amorphous HfO2 with 6.7 OH/nm², reaction HfCl4 → HfCl3* + Cl* at a full inhibitor layer of butyltrihydroxysilane (bound by Si(nBu)(OH)3 + OH* → SiC4H11O3* + H2O; 4.2 per nm²), less one molecule per cell,, 1.19 nm² supercell | rev-vdW-DF2//r2SCAN+rVV10 (remark: not checked against measurements; one patch of a glass that a learned potential made; the inhibitors move aside, over an unknown barrier; the reference layer relaxed to a lower form; the top may be a constrained point on the way into the layer) | transition-state energy (relative to the separated reactants): -0.51 eV | shift of the transition-state energy by the inhibitor (inhibited less uninhibited surface, each at its best site): 1.26 eV
bare TiN(100), reaction Mo(CO)6 → Mo(CO)5* + CO* at a full inhibitor layer of benzotriazole (bound by benzotriazole → C6H4N3* + ½ H2; 5.0 per nm²), 1.78 nm² cell | r2SCAN+rVV10 (remark: not checked against measurements; from a constrained structure, not a true saddle) | transition-state energy (relative to the separated reactants): 7.01 eV | activation barrier (from the adsorbed state): 7.40 eV | shift of the transition-state energy by the inhibitor (inhibited less uninhibited surface, each at its best site): 8.09 eV
bare Ru(10-10), reaction Ru(EtCp)2 → C14H17Ru* + H* (by C-H scission; Ru(EtCp)2 = bis(ethylcyclopentadienyl)ruthenium) at a full inhibitor layer of aniline (bound by aniline → C6H6N* + ½ H2; 3.3 per nm²), 0.92 nm² cell | r2SCAN+rVV10 (remark: not checked against measurements; crowded by its periodic images; r2SCAN+rVV10's magnetism here may be an artefact; the inhibitors move aside, over an unknown barrier) | activation barrier (from the adsorbed state): 2.36 eV
clean Cu(110) surface, reaction MoO2Cl2 → MoO2Cl* + Cl* at a full inhibitor layer of butanethiol (bound by BuSH → C4H9S* + ½ H2; 5.6 per nm²), 1.08 nm² supercell, gas pressure 10 Pa | transition-state theory on optB88-vdW//r2SCAN+rVV10 (remark: not checked against measurements; from a constrained structure, not a true saddle; the inhibitors move aside, over an unknown barrier; the top may be a constrained point on the way into the layer; with estimated vibrations) | Arrhenius activation energy of the reaction from the adsorbed state (400 °C): 2.23 eV | log10 of the rate constant of the reaction from the adsorbed state in s⁻¹ (400 °C): -4.5 | log10 of the reverse rate constant in s⁻¹ (400 °C): -0.1 | log10 of the forward rate per site in s⁻¹, ignoring the reverse reaction (400 °C): -14.1